Calculated properties

LuYS3 [Pnma] by HSE06 → calculated least direct gap 1.61 eV
Cs2SeF6 [P-3m1] by HSE06 → calculated least direct gap 5.73 eV